crystal, symmetry, case, theory, remark, result
AgInTiS3, No. 63, -, LDA, doubtful: it includes the strain energy of another functional's geometry, E_form -0.9 eV atom⁻¹
RbSO2H, No. 12, "Ba dopant on a Rb site (Ba_Rb) (5-fold site), site fraction 1/8", PBEsol, doubtful, calculated widest DOS gap near the Fermi level E_F 1.300 eV
Ba8La, No. 139, "(100)-oriented surface, 12.6-Å-thick slab", r2SCAN, -, average nearest-neighbor distance 4.154 Å; slab thickness d between the centres of the outermost atoms 10.99 Å; closest atom–atom distance 4.124 Å
Y2OIBr, No. 12, -, r2SCAN+D3(BJ), -, average distance between Br and its 3 nearest neighbours 2.901 Å; average distance between I and its 3 nearest neighbours 3.141 Å
TiBr2I, No. 63, -, rVV10, doubtful, electron spin polarization in an energy window around E_F 19.23 %
TaNbW4Mo2, P-4m2, -, SCAN, -, E_form -0.1 eV atom⁻¹
W2V2S5Te3, No. 6, -, SCAN+rVV10, -, E_form -0.6 eV atom⁻¹
Na2ZrGe2O7, No. 2, "S dopant on an O site (S_O) (site 4 of 7), site fraction 1/14", HSE06, -, calculated widest DOS gap near the Fermi level E_F 4.961 eV; calculated E_gap (HOMO-LUMO) 4.961 eV